β-Ga2O3 (C2/m), Ca on Ga's site next to In on Ga's site, charge -1, on the Ga site with 6 O at 1.94 to 2.07 Å | r2SCAN | Bader charge of Ga (mean over 2 atoms 4.1 Å from the defect's centre): 2.00 e
an extra Ga atom in amorphous La2Si2O7, charge +3, mean over cells | r2SCAN (remark: a learned potential made the glass) | Bader charge of Ga (at the transition state of migration): 1.90 e | net spin moment (at the transition state of migration): 0.0 μB | distance from Ga to its nearest atom (at the transition state of migration): 1.75 Å | strain energy of the glass (at the transition state of migration): 6.92 eV
clean In0.5Ga0.5As(110), surface Ga atom (bonded to 3 As, and to S of the adsorbate; 0.6 Å below the adsorbate-free surface's top heavy atom) beside intact adsorbed H2S, at a coverage of 0.69/nm² | r2SCAN on r2SCAN+rVV10 geometries (remark: the alloy is an ordered stand-in) | Bader charge of Ga (ground state): 0.74 e | Bader charge of Ga (with the core hole, counting its charge): 0.67 e
4H-carborundum, gallium replacing silicon adjacent to a carbon monovacancy, 4H polytype, charge +1, on the C site with 4 Si at 1.89 Å and the Si site with 4 C at 1.89 to 1.90 Å, atom: Ga with 3 C at 1.97 Å, part of the defect | r2SCAN (remark: the vacancy's electrons may be shared out unevenly) | Bader charge of Ga (ground state): 1.06 e
Ga_i in amorphous TiO2, +3 charge state, average over supercells | r2SCAN (remark: a learned potential made the glass) | Bader charge of Ga (at the start of migration): 2.01 e | net spin moment (at the start of migration): 0.0 μB | distance from Ga to its nearest atom (at the start of migration): 1.85 Å | strain energy of the glass (at the start of migration): 3.58 eV
tetragonal tungsten silicide (I4/mmm, no. 139), gallium replacing silicon | r2SCAN | Bader charge of Ga: 0.15 e | magnetic moment of Ga: 0 μB | relaxation volume: 2.4 Å³ | shortest Ga-Si distance: 2.58 Å | shortest Ga-W distance: 2.63 Å
cubic rhodium aluminide (Pm-3m, no. 221), vacancy-assisted gallium migration, substituting for Rh, as a complex with a vacant Rh site | r2SCAN | Bader charge of Ga (in the lowest state): -1.10 e | magnetic moment of Ga (in the lowest state): 0 μB | relaxation volume (in the lowest state): 0.4 Å³ | shortest Ga-Al distance (in the lowest state): 2.61 Å | shortest Ga-Rh distance (in the lowest state): 2.88 Å
cubic gallium monoarsenide, gallium-on-arsenic antisite defect adjacent to selenium replacing arsenic, q = -1 | r2SCAN | Bader charge of Ga (one atom 4.3 Å from the defect's centre): 0.72 e | Bader charge of As (mean over 6 atoms 5.3 Å from the defect's centre): -0.67 e | Bader charge of As (mean over 2 atoms 6.0 Å from the defect's centre): -0.67 e
an extra Ga atom in amorphous Zn2SiO4, charge +3, mean over cells | r2SCAN (remark: a learned potential made the glass) | Bader charge of Ga (at the transition state of migration): 1.99 e | net spin moment (at the transition state of migration): 0.0 μB | distance from Ga to its nearest atom (at the transition state of migration): 1.78 Å | strain energy of the glass (at the transition state of migration): 6.89 eV
clean GaN(10-10), surface Ga atom (bonded to 3 N, and to I of the adsorbate; 0.1 Å below the adsorbate-free surface's top heavy atom) beside reacted SiH2I2 (split into H2ISi (on Ga and N) and I (on Ga)), at a coverage of 1.01/nm² | r2SCAN on r2SCAN+rVV10 geometries (remark: other products may be lower) | Bader charge of Ga (ground state): 1.50 e | Bader charge of Ga (with the core hole, counting its charge): 1.76 e